HSE06 ΔSCF on r2SCAN geometries predicts that an O atom (neighbours In at 2.07 Å (which has 5 O), In at 2.16 Å (6 O), In at 2.20 Å (6 O)) in non-crystalline In–Ga–Zn oxide with [In]:[Ga]:[Zn] = 5:1:6 (no defects, quench #2) (remark: not checked against measurements; a learned potential made the glass) has an O 1s core-level binding energy shift relative to the O average in the defect-free film of -0.33 eV.
r2SCAN ΔSCF on r2SCAN+rVV10 geometries predicts that an O atom (bonded to H, and to 3 Mo of the surface) of intact adsorbed OH on p(2×1)-O/Mo(110) (0.5 ML, threefold hollow) (at a coverage of 0.89/nm²) (remark: not checked against measurements) has an oxygen 1s core-electron binding energy shift (ΔCEBE) from O bonded to 2 H in gaseous H2O, after addition of the work function of the surface without adsorbate of -2.69 eV, an initial-state O 1s CLS vs O bonded to 2 H in H2O(g), after adding Φ of the adsorbate-free surface of 2.18 eV and an O 1s binding-energy shift due to final-state effects, relative to oxygen bonded to 2 hydrogen atoms in gaseous H2O, after adding the work function of the surface without adsorbates of -4.87 eV.
HSE06 ΔSCF on r2SCAN geometries gives an O atom (neighbours In at 2.12 Å (which has 6 O), In at 2.19 Å (5 O), In at 2.20 Å (6 O), In at 2.25 Å (6 O)) in non-crystalline In–Ga–Zn oxide with [In]:[Ga]:[Zn] = 3:1:1 (no defects, quench #3) (remark: not checked against measurements; a learned potential made the glass) an O 1s core-level binding energy shift relative to the O average in the defect-free film of -0.02 eV.
r2SCAN ΔSCF predicts that an O atom (neighbours Ga at 1.85 Å (which has 4 O), Zn at 2.01 Å (4 O), Ga at 2.09 Å (5 O), Zn at 2.21 Å (5 O); 3.75 Å from the defect) at an O vacancy (charge 0; the missing O was bonded to 2 In and 1 Zn; nearest metals In at 1.8 Å, In at 1.8 Å, Zn at 2.9 Å, Zn at 3.4 Å and Ga at 3.6 Å) in amorphous InGaZnO4 (remark: not checked against measurements; a learned potential made the glass) has an O 1s core-level binding energy shift relative to the O average in the defect-free film of 0.11 eV.
r2SCAN ΔSCF on HSE06 geometries gives an O atom (bonded to 2 Si at 1.63 to 1.64 Å with an angle of 138°; 2.7 Å from the defect's centre; 3.7 Å into the amorphous SiO2 from the interface) at interstitial C (charge 0; 4.7 Å into the amorphous SiO2 from the interface) in a stack of SiO2 on (11-20) 4H-SiC (remark: atoms' shifts narrowly missed their lab check; one small model of the interface) an O 1s BE shift vs. the same atom without the defect of -0.14 eV.
r2SCAN ΔSCF gives an O atom (neighbours Zn at 1.94 Å (which has 4 O), In at 2.04 Å (5 O), In at 2.11 Å (6 O); 2.64 Å from the defect) at interstitial H (charge -1; as H on metal; nearest metals Ga at 1.6 Å, Ga at 2.9 Å, Ga at 3.1 Å, In at 3.2 Å and In at 3.2 Å) in non-crystalline In–Ga–Zn oxide with [In]:[Ga]:[Zn] = 1:4:1 (remark: not checked against measurements; a learned potential made the glass; usually not the lowest form at this charge; includes a lasting rearrangement of the glass; without the cell's charged background, about 0.2 eV higher per unit of positive charge) an O 1s core-level binding energy shift relative to the O average in the defect-free film of -0.79 eV.
LAK ΔSCF on r2SCAN geometries predicts that an O atom (bonded to 1 Si at 1.65 Å and 2 Hf at 2.04 to 2.15 Å; bonded to the added Si; 4.6 Å into the amorphous HfO2 from the electrode's outer plane) at Si on Hf's site (3.2 Å into the amorphous HfO2 from the electrode's outer plane) in a stack of amorphous HfO2 between Ti3AlC(001) electrodes (remark: atoms' shifts narrowly missed their lab check; one small model of the interface; the stack's own moments are left out; the shift's zero is unsure by a few tenths of an eV) has an O 1s BE shift (reference: mean peak position in defect-free amorphous HfO2, 3–5.5 Å from the metal) of 1.24 eV.
r2SCAN ΔSCF predicts that a hydroxyl's O at interstitial H (charge -1; with two electrons trapped on metals) in non-crystalline In–Ga–Zn oxide with [In]:[Ga]:[Zn] = 1:3:6 (remark: a learned potential made the glass; without the cell's charged background, about 0.2 eV higher per unit of positive charge; some sites may ionize in a larger cell; some sites include a lasting rearrangement of the glass; most sites are probably less stable than at charge +1) has an O 1s core-level shift (CLS) averaged over 16 sites and referenced to the mean O binding energy in the defect-free film of 1.11 eV, an O 1s core-level shift (CLS) from the mean O 1s BE of the defect-free film, minimum across 16 sites of -0.05 eV, an O 1s core-level shift (CLS) from the mean O 1s BE of the defect-free film, maximum across 16 sites of 2.10 eV, a ΔBE(O 1s) vs. the defect-free film's O mean, avg. of the 6 sites bonded to 1 Ga + 2 Zn of 1.41 eV and an O 1s core-level shift (CLS) averaged over the 3 sites with 2 Zn as bonded neighbours and referenced to the mean O binding energy in the defect-free film of 0.53 eV.